Computed values

r²SCAN+rVV10 gives BaPbTeSe (P4/mmm) an electron density of states mass of 0.60 m_e, an effective density of conduction states at 300 K of 1.2e+19 per cm³, a distance to the next conduction band of 0.11 eV, a hole mass of 0.21 m_e, a hole density of states mass of 0.64 m_e and an effective density of valence states at 300 K of 1.3e+19 per cm³.

r²SCAN+rVV10 predicts that K2Mg3GeAs4 (C222, orthorhombic) has an electron density of states mass of 0.72 m_e, an effective density of conduction states at 300 K of 1.5e+19 per cm³, a distance to the next conduction band of 1.22 eV, a hole mass of 0.63 m_e, a hole density of states mass of 1.3 m_e and an effective density of valence states at 300 K of 3.8e+19 per cm³.

r2SCAN gives Mg2CoCr3S8 (R-3m) an electron density of states mass of 1.5 m_e, an effective density of conduction states at 300 K of 4.4e+19 per cm³, a distance to the next conduction band of its spin of 0.42 eV, a hole mass of 5.0 m_e, a hole density of states mass of 9.9 m_e and an effective density of valence states at 300 K of 7.8e+20 per cm³.

r²SCAN+rVV10 predicts that Ba8P3NBr4 (R-3m, rhombohedral) has an electron density of states mass of 0.91 m_e, an effective density of conduction states at 300 K of 2.2e+19 per cm³, a distance to the next conduction band of 0.01 eV, a hole mass of 7.0 m_e, a hole density of states mass of 8.3 m_e and an effective density of valence states at 300 K of 6e+20 per cm³.

r²SCAN+rVV10 gives BaGeP2 (I-42d, tetragonal) an electron density of states mass of 0.94 m_e, an effective density of conduction states at 300 K of 2.3e+19 per cm³, a distance to the next conduction band of 0.66 eV, a hole mass of 0.44 m_e, a hole density of states mass of 0.46 m_e and an effective density of valence states at 300 K of 7.7e+18 per cm³.

r²SCAN+rVV10 gives Rb3LaPm2S6 (C2/m, monoclinic) an electron density of states mass of 1.4 m_e, an effective density of conduction states at 300 K of 4.1e+19 per cm³, a distance to the next conduction band of 0.34 eV, a hole mass of 1.1 m_e, a hole density of states mass of 2.0 m_e and an effective density of valence states at 300 K of 7.3e+19 per cm³.

r2SCAN gives CuZn11Mo12O48 (P1, triclinic) an electron density of states mass of 11 m_e, an effective density of conduction states at 300 K of 8.7e+20 per cm³, a distance to the next conduction band of its spin of 1.72 eV, a distance to the conduction bottom of the other spin of 1.72 eV, a hole density of states mass of 10 m_e and an effective density of valence states at 300 K of 8e+20 per cm³.

r²SCAN+rVV10 predicts that C6H16Br4CuN2 (P-1, triclinic) has an electron density of states mass of 14 m_e, an effective density of conduction states at 300 K of 1.3e+21 per cm³, a distance to the next conduction band of its spin of 4.18 eV, a hole mass of 4.6 m_e, a hole density of states mass of 7.5 m_e and an effective density of valence states at 300 K of 5.2e+20 per cm³.

r²SCAN+U+rVV10 gives TlCoAsCl6 (P312, trigonal) an electron density of states mass of 10 m_e, an effective density of conduction states at 300 K of 8.2e+20 per cm³, a distance to the next conduction band of its spin of 0.51 eV, a distance to the conduction bottom of the other spin of 0.66 eV, a hole mass of 1.7 m_e and a hole density of states mass of 1.1 m_e.

r2SCAN predicts that La2(CN2)3 (C2/m) has an electron density of states mass of 2.0 m_e, an effective density of conduction states at 300 K of 6.9e+19 per cm³, a distance to the next conduction band of 0.70 eV, a hole mass of 3.4 m_e, a hole density of states mass of 9.7 m_e and an effective density of valence states at 300 K of 7.6e+20 per cm³.

r²SCAN+U+rVV10 gives Fr2WI6 (Fm-3m, cubic) an electron density of states mass of 3.2 m_e, an effective density of conduction states at 300 K of 1.4e+20 per cm³, a distance to the next conduction band of its spin of 1.13 eV, a hole mass of 1.2 m_e, a hole density of states mass of 3.0 m_e and an effective density of valence states at 300 K of 1.3e+20 per cm³.

r²SCAN+U predicts that CaMn2(P2O7)2 (P1) has an electron density of states mass of 3.8 m_e, an effective density of conduction states at 300 K of 1.8e+20 per cm³, a distance to the next conduction band of its spin of 0.27 eV, a distance to the conduction bottom of the other spin of 2.33 eV, a hole mass of 5.0 m_e and a hole density of states mass of 3.6 m_e.